Calculated properties

r2SCAN gives rhombohedral CaCu₃Se₃ (space group R-3, rhombohedral) an unsigned quadrupole coupling constant (QCC) of Cu of 4.23 MHz, a highest nuclear quadrupole resonance frequency of copper of 2.38 MHz, a principal EFG component Vzz at the Se site of -2.37 ×10²¹ V/m² and an electric field gradient asymmetry η at the selenium nucleus of 0.53. r2SCAN gives SrAuZn2Si (space group I4mm) an unsigned quadrupole coupling constant (QCC) of Zn of 7.32 MHz, a highest nuclear quadrupole resonance frequency of zinc of 2.20 MHz, a principal EFG component Vzz at the Si site of 1.85 ×10²¹ V/m² and an electric field gradient asymmetry η at the silicon nucleus of 0.00. r2SCAN predicts that SrCuPuS3 (space group Cmcm) has an unsigned quadrupole coupling constant (QCC) of Cu of 7.35 MHz and a highest nuclear quadrupole resonance frequency of copper of 3.97 MHz. r2SCAN gives orthorhombic RbLiBaF₄ (space group Cmcm, orthorhombic) an unsigned quadrupole coupling constant (QCC) of Li of 0.117 MHz, a highest nuclear quadrupole resonance frequency of lithium of 0.059 MHz, a principal EFG component Vzz at the Ba site of -8.29 ×10²¹ V/m², an electric field gradient asymmetry η at the barium nucleus of 0.34, an unsigned quadrupole coupling constant (QCC) of Ba of 47.3 MHz and a highest nuclear quadrupole resonance frequency of barium of 24.1 MHz. r²SCAN+U predicts that rhombohedral Mg₂MnHfO₆ (space group R3, rhombohedral) has an unsigned quadrupole coupling constant (QCC) of Hf of 438 MHz and a highest nuclear quadrupole resonance frequency of hafnium of 93.9 MHz. r2SCAN predicts that orthorhombic MoFe₁₄Al (space group Cmmm, orthorhombic) has an unsigned quadrupole coupling constant (QCC) of Al of 2.23 MHz and a highest nuclear quadrupole resonance frequency of aluminum of 0.622 MHz. r²SCAN+U gives Sr2NiTeO6 (space group P21/c) an unsigned quadrupole coupling constant (QCC) of Ni of 0.781 MHz, a highest nuclear quadrupole resonance frequency of nickel of 0.434 MHz, a principal EFG component Vzz at the Te site of 0.46 ×10²¹ V/m² and an electric field gradient asymmetry η at the tellurium nucleus of 0.16. r²SCAN+rVV10 gives CsLiBeI4 (space group P21/m) an unsigned quadrupole coupling constant (QCC) of Li of 0.081 MHz, a highest nuclear quadrupole resonance frequency of lithium of 0.044 MHz, a principal EFG component Vzz at the Be site of 0.148 ×10²¹ V/m², an electric field gradient asymmetry η at the beryllium nucleus of 0.43, an unsigned quadrupole coupling constant (QCC) of Be of 0.190 MHz and a highest nuclear quadrupole resonance frequency of beryllium of 0.098 MHz. r²SCAN+rVV10 predicts that monoclinic La₄GeAs₂S (space group P2/m, monoclinic) has an unsigned quadrupole coupling constant (QCC) of S of 1.57 MHz and a highest nuclear quadrupole resonance frequency of sulfur of 0.831 MHz. r²SCAN+rVV10 predicts that tetragonal ZnBeTe₂ (space group I-42d, tetragonal) has an unsigned quadrupole coupling constant (QCC) of Be of 0.029 MHz, a highest nuclear quadrupole resonance frequency of beryllium of 0.015 MHz, a principal EFG component Vzz at the Te site of -1.52 ×10²¹ V/m² and an electric field gradient asymmetry η at the tellurium nucleus of 0.15. r²SCAN+rVV10 predicts that monoclinic BiICl₄ (space group C2/c, monoclinic) has an unsigned quadrupole coupling constant (QCC) of I of 2968 MHz and a highest nuclear quadrupole resonance frequency of iodine of 890 MHz. r²SCAN+U predicts that triclinic MnInCr₂O₆ (space group P1, triclinic) has an unsigned quadrupole coupling constant (QCC) of In of 155 MHz and a highest nuclear quadrupole resonance frequency of indium of 23.9 MHz. r2SCAN gives MgPd2As (space group Cmcm) an unsigned quadrupole coupling constant (QCC) of As of 46.3 MHz and a highest nuclear quadrupole resonance frequency of arsenic of 24.2 MHz. r²SCAN+rVV10 predicts that TiNiBi (space group Pmma) has an unsigned quadrupole coupling constant (QCC) of Ni of 28.7 MHz, a highest nuclear quadrupole resonance frequency of nickel of 14.7 MHz, a principal EFG component Vzz at the Bi site of 32.3 ×10²¹ V/m², an electric field gradient asymmetry η at the bismuth nucleus of 0.80, an unsigned quadrupole coupling constant (QCC) of Bi of 330 MHz and a highest nuclear quadrupole resonance frequency of bismuth of 52.0 MHz. r2SCAN predicts that Au4Zn2AlSn (space group R-3m) has an unsigned quadrupole coupling constant (QCC) of Al of 3.93 MHz, a highest nuclear quadrupole resonance frequency of aluminum of 1.18 MHz, a principal EFG component Vzz at the Sn site of 12.1 ×10²¹ V/m² and an electric field gradient asymmetry η at the tin nucleus of 0.00. r2SCAN predicts that orthorhombic CsRbCdH₄ (space group Cmcm, orthorhombic) has an unsigned quadrupole coupling constant (QCC) of Rb of 4.38 MHz, a highest nuclear quadrupole resonance frequency of rubidium of 2.45 MHz, a principal EFG component Vzz at the Cd site of -1.53 ×10²¹ V/m² and an electric field gradient asymmetry η at the cadmium nucleus of 0.88.